DFT results

[MACE-MPA-0 (machine-learned potential)] triclinic Zr4ZnCdN [#2]: E_form = -0.6 eV atom⁻¹
[DFT (LDA)] monoclinic Ag2SO3 [#14] (remark: doubtful: it includes the strain energy of another functional's geometry): E_form = -0.9 eV atom⁻¹; vs measured: formation enthalpy -0.84818 eV/atom
[DFT (r2SCAN)] La6MoO12 [R-3]: E_form = -3.4 eV atom⁻¹
[PET-OMat-S (machine-learned potential)] hexagonal Fe6GaSi [#187]: E_form = -0.2 eV atom⁻¹
[DFT-PBEsol] orthorhombic Ba2SnSTe2Se [#71]: E_form = -1.2 eV atom⁻¹
[vdW-DF-C09] MgAl2ZrO6 [P-3m1] (remark: doubtful: it includes the strain energy of another functional's geometry): E_form = -3.2 eV atom⁻¹
[DFT-PBEsol] monoclinic BaLaAlS4 [#11]: E_form = -1.9 eV atom⁻¹
[DFT (r2SCAN)] hexagonal AgMnS2 [#194] (remark: doubtful: it relaxed to a cell whose proportions differ from the given one's by over 8%): E_form = -0.6 eV atom⁻¹
[r²SCAN+rVV10] LiBiOSe [P4/nmm] (remark: doubtful: it includes the strain energy of another functional's geometry): E_form = -1.2 eV atom⁻¹
[BLYP] hexagonal YSe [#186] (remark: doubtful: it relaxed to a cell whose proportions differ from the given one's by over 8%): E_form = -1.4 eV atom⁻¹
[DFT-PBEsol] cubic Hf4BP3 [#221]: E_form = -1.1 eV atom⁻¹
[DFT-PBEsol] monoclinic CuAgIn2S3Te [#8]: E_form = -0.4 eV atom⁻¹
[hybrid DFT (HSE06)] orthorhombic LaIrIn2 [#63] (remark: doubtful: it includes the strain energy of another functional's geometry): E_form = -0.6 eV atom⁻¹
[DFT-PBEsol] monoclinic ordered PbCdS0.5Te1.5 [#12]: E_form = -0.3 eV atom⁻¹
[hybrid DFT (HSE06)] trigonal RhNiAl [#156] (remark: doubtful): E_form = -0.2 eV atom⁻¹
[hybrid DFT (HSE06)] Ba2Y2O4IBr [P4mm]: E_form = -3.0 eV atom⁻¹
[vdW-DF-cx] orthorhombic LaY2O4 [#63] (remark: doubtful: it includes the strain energy of another functional's geometry): E_form = -3.6 eV atom⁻¹
[DFT-PBEsol] HfSn2SiO8 [Pmmn]: E_form = -2.4 eV atom⁻¹
[optB86b-vdW] tetragonal Hf4MnCu [#123] (remark: doubtful: it includes the strain energy of another functional's geometry): E_form = -0.1 eV atom⁻¹
[PET-OMat-S (machine-learned potential)] trigonal Sc2MnRu3 [#164]: E_form = -0.3 eV atom⁻¹
[DFT-PBEsol] monoclinic Pb2HgSnSe2S2 [#6]: E_form = -0.4 eV atom⁻¹
[DFT-PBEsol] SrAu2O2 [I41/amd]: E_form = -1.1 eV atom⁻¹
[r²SCAN+SOC] monoclinic Sc5Ga4 [#12]: E_form = -0.6 eV atom⁻¹
[DFT (LDA)] rhombohedral BiInTe3 [#160]: E_form = -0.2 eV atom⁻¹